Simulation summary

formula & symmetry & case & functional & result \\
\hline
GeSiO$_{4}$ & P$\bar{4}$2$_{1}$m & neutral hydrogen interstitial, 24-atom supercell, elemental reference states & MACE-MPA-0 (machine-learned potential) & energy of formation 0.9 eV \\
SnSSe & Cm & 2D slab, number of layers: 1 & r²SCAN+rVV10 & hole effective mass (harmonic mean over directions) 0.398 m₀ \\